First-principles data

When Au3Sn2Sb (C2/c, #15) is calculated with r2SCAN, the plasma frequency ω_p is 4.37 eV, the root mean square (RMS) electron velocity on the Fermi surface is 7.11 ×10⁵ m/s, the ρλ is 19.4 ×10⁻¹⁶ Ω m², the min. plasma freq. is 3.61 eV, the maximum plasma frequency is 4.94 eV and the resistivity–mean free path product along the best axis is 16.0 ×10⁻¹⁶ Ω m².
When GaSn5Te6 (C2/m) is calculated with r2SCAN+rVV10, the plasma frequency ω_p is 3.76 eV, the root mean square (RMS) electron velocity on the Fermi surface is 7.44 ×10⁵ m/s, the ρλ is 27.5 ×10⁻¹⁶ Ω m², the min. plasma freq. is 3.56 eV, the maximum plasma frequency is 3.94 eV and the resistivity–mean free path product along the best axis is 26.0 ×10⁻¹⁶ Ω m².
When PdTi2Se6 (C2/m) is calculated with r2SCAN+rVV10, the plasma frequency ω_p is 2.27 eV, the root mean square (RMS) electron velocity on the Fermi surface is 4.12 ×10⁵ m/s, the ρλ is 44.3 ×10⁻¹⁶ Ω m², the min. plasma freq. is 0.73 eV, the maximum plasma frequency is 3.76 eV and the resistivity–mean free path product along the best axis is 17.2 ×10⁻¹⁶ Ω m².
We ran r2SCAN on Pd3Bi2Sb (Cmcm) and found that its plasma frequency ω_p is 5.66 eV, its root mean square (RMS) electron velocity on the Fermi surface is 8.00 ×10⁵ m/s, its ρλ is 13.1 ×10⁻¹⁶ Ω m², its min. plasma freq. is 5.52 eV, its maximum plasma frequency is 5.83 eV and its resistivity–mean free path product along the best axis is 11.9 ×10⁻¹⁶ Ω m².
When YSc2P3 (P-3m1) is calculated with r2SCAN, the plasma frequency ω_p is 2.43 eV, the root mean square (RMS) electron velocity on the Fermi surface is 6.91 ×10⁵ m/s and the ρλ is 58.3 ×10⁻¹⁶ Ω m².
When Mg2AlGe (P21/m, #11) is calculated with r2SCAN, the plasma frequency ω_p is 4.64 eV, the root mean square (RMS) electron velocity on the Fermi surface is 8.72 ×10⁵ m/s, the ρλ is 21.4 ×10⁻¹⁶ Ω m², the min. plasma freq. is 3.44 eV, the maximum plasma frequency is 5.43 eV and the resistivity–mean free path product along the best axis is 16.3 ×10⁻¹⁶ Ω m².
When La3Cu2Ga4 (Cm) is calculated with r2SCAN, the plasma frequency ω_p is 2.13 eV, the root mean square (RMS) electron velocity on the Fermi surface is 2.77 ×10⁵ m/s, the ρλ is 35.5 ×10⁻¹⁶ Ω m², the min. plasma freq. is 1.89 eV, the maximum plasma frequency is 2.30 eV and the resistivity–mean free path product along the best axis is 31.0 ×10⁻¹⁶ Ω m².
When Ta2Cr4Ge3C3 (C2/c, #15) is calculated with r2SCAN, the plasma frequency ω_p is 1.71 eV, the root mean square (RMS) electron velocity on the Fermi surface is 1.58 ×10⁵ m/s, the ρλ is 29.0 ×10⁻¹⁶ Ω m², the min. plasma freq. is 1.62 eV, the maximum plasma frequency is 1.89 eV and the resistivity–mean free path product along the best axis is 25.0 ×10⁻¹⁶ Ω m².
When MgRuIr6 (P4/mmm, #123) is calculated with r2SCAN, the plasma frequency ω_p is 5.64 eV, the root mean square (RMS) electron velocity on the Fermi surface is 5.04 ×10⁵ m/s, the ρλ is 8.53 ×10⁻¹⁶ Ω m², the min. plasma freq. is 4.32 eV, the maximum plasma frequency is 6.19 eV and the resistivity–mean free path product along the best axis is 7.12 ×10⁻¹⁶ Ω m².
When CaMgRh4 (F-43m, #216) is calculated with r2SCAN, the plasma frequency ω_p is 4.93 eV, the root mean square (RMS) electron velocity on the Fermi surface is 3.82 ×10⁵ m/s and the ρλ is 8.91 ×10⁻¹⁶ Ω m².
We ran r2SCAN on Hf2Ti (Pnma, #62) and found that its plasma frequency ω_p is 2.02 eV, its root mean square (RMS) electron velocity on the Fermi surface is 1.88 ×10⁵ m/s, its ρλ is 24.6 ×10⁻¹⁶ Ω m², its min. plasma freq. is 1.95 eV, its maximum plasma frequency is 2.08 eV and its resistivity–mean free path product along the best axis is 22.4 ×10⁻¹⁶ Ω m².
When HfCd (P4/nmm, #129) is calculated with r2SCAN, the plasma frequency ω_p is 4.64 eV, the root mean square (RMS) electron velocity on the Fermi surface is 5.97 ×10⁵ m/s, the ρλ is 15.6 ×10⁻¹⁶ Ω m², the min. plasma freq. is 4.10 eV, the maximum plasma frequency is 4.89 eV and the resistivity–mean free path product along the best axis is 14.3 ×10⁻¹⁶ Ω m².